{"compound": "reaction Al(N(CH3)2)3* → Al(N(CH3)2)2* + N(CH3)2* on Al/Ni-terminated NiAl(110) precovered with 1.2 iPr-amd per nm²", "system": "1.64 nm² cell, iPr-amd: N,N'-diisopropylacetamidinate", "method": "r²SCAN+rVV10//rev-vdW-DF2", "remark": "the same calculation in rev-vdW-DF2 missed its lab check on clean surfaces' barriers; any barrier to entering the layer is left out", "transition-state energy relative to the gas-phase reactant [eV]": -1.01}
{"compound": "the reaction SiCl4* → SiCl3* + Cl* on Ni-terminated δ-Ni2Si(100) (axes b < a < c) precovered with 2.9 PF3 per nm²", "system": "1.05 nm² cell", "method": "rev-vdW-DF2", "remark": "this method missed its lab check on clean surfaces' barriers; the layer rearranges into a higher form than its reference, and a lower one may exist; any barrier to entering the layer is left out; the saddle is mainly another motion than the bond's breaking", "transition-state energy relative to the gas-phase reactant [eV]": -0.19}
{"compound": "reaction Ru(C6H6)(chd)* → Ru(C6H6)* + chd* on Ru(0001) precovered with 7.5 CO per nm²", "system": "1.59 nm² cell, chd: 1,3-cyclohexadiene", "method": "rev-vdW-DF2", "remark": "this method missed its lab check on clean surfaces' barriers; the barrier may be too high, as the path starts above the reactants' lowest state; the path may rise further; any barrier to entering the layer is left out; only an estimate, as no saddle converged", "transition-state energy relative to the gas-phase reactant [eV]": 0.20}
{"compound": "splitting of surface-bound CH3CH(CH3)OH into surface-bound CH3CH(CH2)OH and H on the molybdenum (110) surface already carrying 2.3 cyclopentadienyl ligands per square nanometer", "system": "lateral cell area: 1.75 nm²", "method": "RPBE//rev-vdW-DF2", "remark": "any barrier to entering the layer is left out", "transition-state energy relative to the gas-phase reactant [eV]": 1.41}
{"compound": "reaction SiH4* → SiH3* + H* on Ru/Si-terminated CsCl-type RuSi(110) precovered with 8.2 Cl per nm²", "system": "lateral cell area: 0.97 nm²", "method": "optB88-vdW//rev-vdW-DF2", "remark": "the same calculation in rev-vdW-DF2 missed its lab check on clean surfaces' barriers; the layer has a lower arrangement that the search missed; the surface itself rearranges; the layer rearranges into a higher form than its reference, and a lower one may exist; the search may have missed a lower arrangement of the layer; any barrier to entering the layer is left out", "transition-state energy relative to the gas-phase reactant [eV]": -0.39}
{"compound": "reaction CH4* → CH3* + H* on Si-terminated MnP-type RhSi(011) (axes b < a < c) precovered with 8.8 CH3 per nm²", "system": "lateral cell area: 1.58 nm²", "method": "RPBE//rev-vdW-DF2", "remark": "the layer has a lower arrangement that the search missed; the barrier may be too high, as the path starts above the reactants' lowest state; counts from the reactant's rearranged layer; the top may be too high, as its layer is in a higher form than the reactant's; the search may have missed a lower arrangement of the layer; the barrier may be too low, as DFT didn't follow the whole path", "transition-state energy relative to the gas-phase reactant [eV]": 2.76, "ΔETS relative to the clean surface (gas-phase reference for both) [eV]": 1.33}
{"compound": "bond cleavage in Al(C2H5)3* yielding Al(C2H5)2* and C2H5* on the Al-terminated θ-CuAl2(001) facet with a pre-existing I adlayer of 6.2 atoms per nm²", "system": "lateral cell area: 1.46 nm²", "method": "RPBE//rev-vdW-DF2", "transition-state energy relative to the gas-phase reactant [eV]": 2.17}
{"compound": "reaction SiH2Cl2* → SiHCl2* + H* on Si-terminated NiSi2(111) precovered with 1.7 PF3 per nm²", "system": "lateral cell area: 1.15 nm²", "method": "r²SCAN+rVV10//rev-vdW-DF2", "remark": "the same calculation in rev-vdW-DF2 missed its lab check on clean surfaces' barriers", "transition-state energy relative to the gas-phase reactant [eV]": 0.16, "ΔETS relative to the clean surface (gas-phase reference for both) [eV]": -0.03}
{"compound": "reaction Rh(acac)(CO)2* → Rh(acac)(CO)* + CO* on Rh(111) precovered with 5.1 C2H5 per nm²", "system": "1.57 nm² cell, acac: acetylacetonate", "method": "RPBE//rev-vdW-DF2", "transition-state energy relative to the gas-phase reactant [eV]": 1.76, "ΔETS relative to the clean surface (gas-phase reference for both) [eV]": 2.20}
{"compound": "*(CH3)3CNH2 → *CH3C(CH2)(CH3)NH2 + *H on PF3*-precovered Ir(111), 2.9 PF3* nm⁻²", "system": "lateral cell area: 1.03 nm²", "method": "optB88-vdW//rev-vdW-DF2", "remark": "the same calculation in rev-vdW-DF2 missed its lab check on clean surfaces' barriers; any barrier to entering the layer is left out", "transition-state energy relative to the gas-phase reactant [eV]": -0.88}
{"compound": "the reaction Co(CO)3(NO)* → Co(CO)3* + NO* on Co/Si-terminated CoSi(100) precovered with 4.3 I per nm²", "system": "1.17 nm² cell", "method": "rev-vdW-DF2", "remark": "this method missed its lab check on clean surfaces' barriers; any barrier to entering the layer is left out", "transition-state energy relative to the gas-phase reactant [eV]": -1.19}
{"compound": "the reaction RuCp2* → Ru(Cp)* + (Cp)* on Al-terminated RuAl(100) precovered with 22.3 Ru per nm²", "system": "1.61 nm² cell", "method": "rev-vdW-DF2", "remark": "this method missed its lab check on clean surfaces' barriers; the program warned about an electronic state; the search may have missed a lower arrangement of the layer", "transition-state energy relative to the gas-phase reactant [eV]": -5.76}
{"compound": "Cl elimination from adsorbed SiCl4 to adsorbed SiCl3 on Si-terminated IrSi(011) (lattice axes b < a < c) carrying 19.1 Ir/nm²", "system": "lateral cell area: 1.57 nm²", "method": "rev-vdW-DF2", "remark": "this method missed its lab check on clean surfaces' barriers", "transition-state energy relative to the gas-phase reactant [eV]": -0.41}
{"compound": "SiHCl3* dissociation into SiCl3* and H* on the Si-terminated (112) surface of tetragonal MoSi2 with 5.6 preadsorbed I atoms per nm²", "system": "lateral cell area: 1.24 nm²", "method": "r²SCAN+rVV10//rev-vdW-DF2", "remark": "the same calculation in rev-vdW-DF2 missed its lab check on clean surfaces' barriers; the barrier may be too high, as the path starts above the reactants' lowest state; the surface itself rearranges; the layer rearranges into a higher form than its reference, and a lower one may exist; the search may have missed a lower arrangement of the layer", "transition-state energy relative to the gas-phase reactant [eV]": 1.88, "ΔETS relative to the clean surface (gas-phase reference for both) [eV]": 1.70}
{"compound": "SiH3N(CH3)2* → SiH2N(CH3)2* + H* step on a NiSi(111) slab with Ni/Si termination and 0.6 iPr-dad per nm² already adsorbed", "system": "1.54 nm² cell, iPr-dad: 1,4-diisopropyl-1,4-diazabutadiene", "method": "RPBE//rev-vdW-DF2", "transition-state energy relative to the gas-phase reactant [eV]": 0.14}
{"compound": "reaction SiH3Cl* → SiH2Cl* + H* on Si-terminated TaSi2(10-12) precovered with 7.9 CH3 per nm²", "system": "lateral cell area: 1.53 nm²", "method": "optB88-vdW//rev-vdW-DF2", "remark": "the same calculation in rev-vdW-DF2 missed its lab check on clean surfaces' barriers; the layer has a lower arrangement that the search missed; the surface itself rearranges; any barrier to entering the layer is left out", "transition-state energy relative to the gas-phase reactant [eV]": -0.14}
{"compound": "elementary step Nb(CH3)3Cl2* → Nb(CH2)(CH3)2Cl2* + H* on the Si-terminated (10-12) surface of NbSi2 at a preadsorbed Si coverage of 13.7 nm⁻²", "system": "lateral cell area: 1.53 nm²", "method": "optB88-vdW//rev-vdW-DF2", "remark": "the same calculation in rev-vdW-DF2 missed its lab check on clean surfaces' barriers; the layer has a lower arrangement that the search missed", "transition-state energy relative to the gas-phase reactant [eV]": 0.24}